Calculated properties

r2SCAN+rVV10//rev-vdW-DF2 predicts that the surface reaction SiH2Cl2(ads) → SiH2Cl(ads) + Cl(ads) on Co/Si-terminated CoSi(100) initially covered with CO at 3.4 per nm² (1.17 nm² cell) (remark: the same calculation in rev-vdW-DF2 missed its lab check on clean surfaces' barriers; the barrier may be too high, as the path starts above the reactants' lowest state; the slab's lower magnetic state isn't used; the clean surface's value is doubtful) has a ΔE_TS relative to the clean surface (gas-phase reference for both) of 0.07 eV.
a mean-field microkinetic model on rev-vdW-DF2 (worse than guessing on published processes) gives tungsten thermal ALD on W(110) with W((CH3)3CN)2(N(CH3)2)2 in the first half-cycle and H2 in the second (doses: 10 Pa for 2 s then 100 Pa for 10 s, with 5 s purges) (remark: this model missed its lab check; the model has no sink for the precursor's carbon, so any that stays limits growth; no growth of W, with solid C favoured; that may be false, as this functional puts deposition too far uphill) a net W atom uptake per ALD cycle at 100 °C of 0.00 atoms/nm².
r2SCAN+rVV10 with PBEsol's Born charges and ε∞ gives a (101) superlattice of rutile TiO2 and SiO2 (3 and 1 cation planes in turn, stress-free, space group P21/c, the ideal rutile cell's axes, single domain at 0 K and fixed strain) (remark: this method missed its lab check; undoped rutile TiO2 comes out much too soft) an effective dielectric permittivity across the layers for a field swing of ±1 MV/cm of 86.2, an out-of-plane ΔP at E = 1 MV/cm of 7.54 μC/cm² and an energy storage density at 1 MV/cm perpendicular to the layers of 3.71 J/cm³.
ωB97M-V/SMD//B3LYP-D4 with no outer waters gives [Rh(C3H2O4)(H2O)4]⁺ dissolved in water (octahedral, singlet, ligand bound by 2 carboxyl O; ligand, in any protonation state: malonate) a Wiberg index of the rhodium–carboxyl oxygen bond of 0.48, a lowest Rh–O(H2O) WBI of 0.29 and a largest Wiberg index between rhodium and any aqua ligand of 0.35.